Calculations on an interstitial bromine atom (Br_{i}) in cubic Pd (palladium) (space group Fm-3m, #225) (at 1 bar Br2, assuming no compound formation) with DFT (r2SCAN) (remark: not checked against measurements; run without spin, though r2SCAN would give the crystal moments; the small cell strains the interstitial, raising its energy) yield a log10 of the solubility in Br atoms per host atom (100 °C) of -58.7, a log10 of the solubility in Br atoms per host atom (400 °C) of -34.8 and a log10 of the solubility in Br atoms per host atom (800 °C) of -23.6. Calculations on wurtzite ZnO with aluminum substituted on 4.17% of cation sites and a compensating cation-vacancy concentration of 2.08% of cation sites (stress-free, Zn45Al2O48 SQS supercell, one configuration, monodomain) with r²SCAN+rVV10 yield a clamped-ion piezoelectric constant e33 of -0.65 C/m², an internal-strain part of the piezoelectric constant e33 of 2.01 C/m² and a clamped-ion elastic constant C33 of 316 GPa. With PBE0-D3(BJ)/SMD//B3LYP-D4, we obtain for aqueous-phase Si–N bond scission by F⁻/NH4⁺ in the SiN_x model cluster Si(NHSiH3)2(NH2)-NHSiH3 (3 more waters included explicitly, 1 mol dm⁻³ etchant with its components already associated, proceeds associatively, not by the lowest path found) (remark: this method missed its lab check; ωB97M-V's Si-N barriers are far below those from measured etch rates) a Gibbs energy barrier at 25 °C (largest rise from the reactants or any minimum reached first) of 49.7 kJ/mol. Calculations on lithium diffusing by the vacancy mechanism in hexagonal NbB2 (niobium diboride) (space group P6/mmm, #191) (replacing niobium, with a niobium-site vacancy as its partner) with RPBE on r²SCAN geometries (remark: not checked against measurements; activation energies built on it missed their lab check) yield a migration barrier (within the (001) plane) of 5.72 eV, a upper bound on the migration barrier (in all three dimensions) of 8.24 eV and a top of the highest hop in which the guest moves (above the lowest guest-vacancy pair) of 1.89 eV. With LAK on r²SCAN geometries, we obtain for an O atom (bonded to 3 Ga at 1.83 to 1.91 Å) (the higher in coupling of 2 such) in a-In-Ga-O (cation ratio In:Ga = 1:5) (no defects, quench #7) (remark: such values missed their lab check; a learned potential made the glass) a quadrupole coupling C_Q of ¹⁷O of 4.88 MHz. With ωB97M-V//ωB97X-D3(BJ), we obtain for the gas-phase dissociative ionization e⁻ + CoCp(CO)(OH2) → CoCp(OH2)⁺ + CO + 2 e⁻ (remark: not checked against measurements; a ground state's spin is unsure) a thermochemical threshold energy at 0 K of 7.11 eV. With r²SCAN+rVV10, we obtain for the band of the bend of CH bonded to two C and Ru (mixed with the C-C stretch of CH bonded to two C and Ru; the 2nd highest in wavenumber of 7 such; 2 modes per cell) at the reacting site after the step C5H5* → C5H4* + H* (earlier: Cp is adsorbed alone) on bare Ru(0001) (1.0 nm² cell) (remark: such values missed their lab check in r2SCAN+rVV10; the product may have lower forms) a harmonic wavenumber of the band's lowest mode of 1231 cm-1 and a harmonic wavenumber of the band's highest mode of 1245 cm-1. Calculations on an O atom (bonded to 3 Ga; 3.88 Å from the defect) at an O vacancy with one H 2.1 Å away (charge -1; as H on metal; the missing O was bonded to 3 Ga; the metals nearest to the vacant site are Ga at 1.4 Å, Ga at 1.6 Å, Ga at 2.2 Å, Ga at 3.2 Å and Ga at 3.6 Å) in non-crystalline Ga2O3 with DFT (r2SCAN) (remark: not checked against measurements; a learned potential made the glass; metals trap two of the electrons; without the cell's charged background, about 0.2 eV higher per unit of positive charge; with the core hole its sign may differ) yield an initial-state O 1s binding-energy shift (relative to its element's mean in the defect-free film) of 0.15 eV and an initial-state O 1s binding-energy shift (relative to the same atom without the defect) of -0.12 eV.